With DFT (LDA), we obtain for a neutral strontium-on-lead antisite in Sr4PbO5 (strontium lead oxide) in No. 79 (40-atom supercell, referenced to the pure elements) (remark: doubtful: it includes the strain energy of another functional's geometry) an energy of formation of -3.45 eV.

With DFT-HSE06, we obtain for a neutral Ru vacancy in RuIr6Ga in P4/mmm (32-atom cell, from the pure elements) (remark: doubtful: it includes the strain energy of another functional's geometry) an energy of formation of 3.56 eV.

With PET-OMat-S+D3(BJ) (machine-learned potential), we obtain for the neutral nitrogen vacancy (site 1 of 3) in Sc3In2Al3N8 (scandium indium aluminum nitride) in No. 10 (32-atom supercell, referenced to the pure elements) an energy of formation of 4.52 eV.

Calculations on the neutral antimony vacancy (4-fold site) in Ba2Pd4GaSb3 (barium palladium gallium antimonide) in No. 115 (30-atom supercell, referenced to the pure elements) with PET-OMat-S (machine-learned potential) yield an energy of formation of 1.91 eV.

With PET-MAD-S 1.6 (machine-learned potential), we obtain for a neutral iridium-on-lanthanum antisite in La2IrAu3Al4 intermetallic in No. 115 (30-atom supercell, referenced to the pure elements) an energy of formation of 4.20 eV.

Calculations on the neutral chromium vacancy (8-fold site) in Cr8Ru intermetallic in No. 139 (supercell size: 27 atoms, chemical potential limit: Ru-rich) with DFT-r2SCAN yield an energy of formation of 2.88 eV.

With DFT (LDA), we obtain for the neutral oxygen interstitial in Sc2C3N6 in No. 12 (33-atom supercell, referenced to the pure elements) (remark: doubtful: it includes the strain energy of another functional's geometry) an energy of formation of -0.16 eV.

With r²SCAN+D3(BJ), we obtain for the neutral tellurium vacancy (site 1 of 2) in Hf3SSe3Te2 in No. 156 (36-atom supercell, referenced to the pure elements) an energy of formation of 3.33 eV.

Calculations on a neutral sulfur interstitial in In6Se3S2 in No. 12 (33-atom supercell, referenced to the pure elements) with MACE-MPA-0 (machine-learned potential) yield an energy of formation of 0.17 eV.

With DFT-HSE06, we obtain for a neutral O interstitial in La2YPt2 in P4/mbm (30-atom cell, from the pure elements) (remark: doubtful: it includes the strain energy of another functional's geometry) an energy of formation of -5.70 eV.

Calculations on the neutral nickel vacancy (next to 4 Al, 4 Cu and 6 Ni) in Ni3CuAl2 intermetallic in No. 123 (24-atom supercell, referenced to the pure elements) with DFT-PBEsol yield an energy of formation of 1.16 eV.

With DFT-HSE06, we obtain for a neutral Zr-on-Ti antisite in HfZrTi2N4 in R-3m (32-atom cell, from the pure elements) (remark: doubtful: it includes the strain energy of another functional's geometry) an energy of formation of -0.01 eV.

With DFT-HSE06, we obtain for a neutral Ag-on-Mn antisite in MgAg2MnO4 in P2/m (32-atom cell, from the pure elements) (remark: doubtful: it includes the strain energy of another functional's geometry) an energy of formation of 7.00 eV.

With PET-OMat-S (machine-learned potential), we obtain for the neutral indium vacancy (site 1 of 4) in In4Al3P4As3 in No. 1 (28-atom supercell, referenced to the pure elements) an energy of formation of 3.43 eV.

With DFT-PBEsol, we obtain for a neutral silicon interstitial in Si11C in No. 25 (supercell size: 48 atoms, chemical potential limit: Si-rich) an energy of formation of 1.23 eV.

Calculations on a neutral Cu vacancy in Ag2CuSn in P4/mmm (32-atom cell, from the pure elements) with DFT-PBEsol yield an energy of formation of 0.14 eV.

Calculations on a neutral calcium interstitial in CaTeO4 in No. 88 (24-atom supercell, referenced to the pure elements) with DFT-r2SCAN (remark: doubtful) yield an energy of formation of -2.32 eV.

With DFT-PBEsol, we obtain for a neutral Zr vacancy (site 3 of 4) in HfZr5N3 in Cmmm (36-atom cell, from the pure elements) an energy of formation of 4.20 eV.

With r²SCAN+D3(BJ), we obtain for a neutral Ag vacancy (site 1 of 2) in Y4Ag3Ga in R-3m (32-atom cell, from the pure elements) an energy of formation of 1.53 eV.

Calculations on the neutral indium vacancy in Rh2NiInB (rhodium nickel indium boride) in No. 123 (30-atom supercell, referenced to the pure elements) with DFT (LDA) (remark: doubtful: it includes the strain energy of another functional's geometry) yield an energy of formation of 4.31 eV.

With SevenNet-0 (machine-learned potential), we obtain for a neutral H interstitial in AgCuO2 in P63/mmc (32-atom cell, from the pure elements) an energy of formation of -0.91 eV.

With DFT-r2SCAN, we obtain for a neutral tellurium-on-molybdenum antisite (next to 6 Te) in WMo3S2Te6 in No. 44 (24-atom supercell, referenced to the pure elements) (remark: doubtful: it includes the strain energy of another functional's geometry) an energy of formation of 3.68 eV.

With DFT-HSE06, we obtain for the neutral nickel vacancy (site 2 of 2) in PtNi6Ge (platinum nickel germanide) in No. 187 (24-atom supercell, referenced to the pure elements) (remark: doubtful: it includes the strain energy of another functional's geometry) an energy of formation of 0.82 eV.

Calculations on a neutral rhodium-on-aluminum antisite (next to 5 Al) in BaRhAl6 intermetallic in No. 123 (32-atom supercell, referenced to the pure elements) with DFT-PBEsol (remark: doubtful) yield an energy of formation of -0.52 eV.